Simulation summary

KNaS (Pnma), Se substituting for S, 1 in 8
functional: DFT-HSE06
substitutional energy: -0.06 eV

V9W4 (R-3m), neutral point defect Va_W (16-fold site), 52-atom supercell
functional: DFT-HSE06
near-Fermi-level density of states (DOS, window half-width ≈ 0.4 eV): 0.584 states/eV per atom

Y2SSeH2 (P-3m1), neutral Y vacancy, 24-atom cell
functional: DFT-r2SCAN
remark: doubtful: the moment doesn't fit the electron count, so bands are partly filled on this k-mesh
net spin magnetization integrated over the cell: 2.778 μ_B
largest local magnetic moment (spin contribution): 0.434 μ_B

AuCo4Sc (F-43m), neutral point defect Co_Sc, vs. pure elements, 24 atoms/cell
functional: DFT-PBEsol
E_form: 2.84 eV

(101)-oriented Cr2W3 surface (P4/mmm), t_film = 11.9 Å
functional: DFT-r2SCAN
workfunction: 4.24 eV

O8Si3W (Immm)
functional: SOGGA
remark: doubtful: the cell and its end members may not have kept one structure
mixing energy relative to SiO2 and WO2 in the P42/mnm structure: 200.7 meV/atom

Pb4SnSe2Te3 (C2/m)
functional: DFT-PBEsol
remark: doubtful: it relaxed to a cell whose proportions differ from the given one's by over 8%
heat of formation: -0.41 eV atom⁻¹

(0001)-oriented Mn3Ni surface (P6_3/mmc), t_film = 7.8 Å
functional: DFT (LDA)
workfunction: 5.58 eV

CrMn2Si (P4/mmm)
functional: AM05
near-Fermi-level density of states (DOS, window half-width ≈ 0.4 eV): 0.796 states/eV per atom

La2PdAu3Ge4 (C222), Cu substituting for Au (4-fold site), 1 in 9
functional: DFT-PBEsol
near-Fermi-level density of states (DOS, window half-width ≈ 0.4 eV): 0.424 states/eV per atom

tetragonal scheelite BiO4V
functional: r²SCAN+D3(BJ)-ATM
calculated bandgap: 2.39 eV

(001)-oriented CdFrI3 surface (C2/m), t_film = 18.2 Å
functional: mBEEF
remark: doubtful: it includes the strain energy of another functional's geometry
surface energy σ: 0.07 J/m²